Computed values

formula	space group	functional	result
tetragonal Cu$_{2}$MgSiS$_{4}$	I$\bar{4}$2m	r2SCAN meta-GGA	average partial charge on copper by Bader partitioning 0.52 e; average partial charge on magnesium by Bader partitioning 1.68 e; average partial charge on silicon by Bader partitioning 2.64 e; average partial charge on sulfur by Bader partitioning -1.34 e
monoclinic CrTeSe$_{4}$	C2/m	r2SCAN+rVV10	average partial charge on chromium by Bader partitioning 1.25 e; average partial charge on tellurium by Bader partitioning 0.92 e; average partial charge on selenium by Bader partitioning -0.54 e